First-principles data

Formula, Symmetry, Case, Method, Remark, Result
NbPt₃S₆Se₂, P2/m, -3% (100) biaxial strain, optB88-vdW, -, "mean in-plane stress, positive in tension -4.108 GPa"
Gd2SeP, R-3m, -, DFT (r2SCAN), -, mean Fermi velocity 6.288 10⁵ m/s; largest spin moment on one atom 6.810 μB
LaYAl₂O₆, I4̄2m, -, DFT (PBEsol), -, mean electron mass 0.63 electron masses
TiW, Cmmm, +1.2% [010]/[100] shear strain, EAM (force field), -, lowest optical phonon at the zone centre (negative if imaginary) 99.44 cm⁻¹
SrH₄O₃, Pmc2₁, -0.8% (100) biaxial strain, HSE06@PBE, -, computed smallest direct gap 6.284 eV
ordered Zr₀.₇₅Ti₀.₂₅S₁.₂₅Se₀.₇₅, P3m1, -, optB88-vdW, doubtful: it includes the strain energy of another functional's geometry, energy of formation -1.63 eV per atom
PrSc3B4O12, R32, -, hybrid DFT (HSE06), -, largest spin moment on one atom 1.898 μB
TiSSe, -, "sheet, on the lattice of SnSSe", DFT (PBEsol), -, mean distance to the nearest neighbour 2.509 Å; height between the outermost atoms 2.690 Å; mean distance from the Ti site to its 6 nearest neighbours 2.538 Å